formula, system, method, remark, result
hexagonal BN, Gd_B center, DD-RSH-CAM, a charge may not be stable, max. stable charge state q 2 e
Pbcn HfO2 (100) slab in vacuum (6 cation layers), "reference cell for hkl: 4.9 × 5.7 × 5.2 Å, adsorbate loading per face: 1 H2O per 30 Å²", r2SCAN+rVV10, this method missed its lab check, "surface energy γ (mean of both faces, relative to the crystal and free H2O at 0 K) 1.1 J/m^2; mean H2O uptake energy per molecule, relative to the adsorbate-free film (negative if downhill) -2.292 eV"
unsupported (100) slab of rutile TiO2 (space group P42/mnm) containing 6 cation layers, "2×2 cell, with 3 × (O replaced by 2 F) on each face per 54 Å² cell", r2SCAN+rVV10, not checked against measurements; the k-mesh can miss a band edge, depth of the bulk conduction band minimum below the mean vacuum level of the two faces 6.25 eV
4H-SiC, "F_C–N_i, 4H polytype, charge +1, spin 1/2, on the hexagonal site of C, about Cs symmetry, nucleus: C with 4 Si at 1.85 to 1.89 Å, 2.64 Å from the atom with the most spin, mean of 2 alike", HSE06, "a lower, rearranged state exists", A(¹³C) principal value (smallest in magnitude) 0.66 MHz; intermediate-magnitude principal value of the ¹³C hyperfine tensor 1.01 MHz; largest-magnitude principal value of the ¹³C hyperfine tensor 8.26 MHz; core spin-polarisation contribution to the ¹³C Fermi contact term -2.04 MHz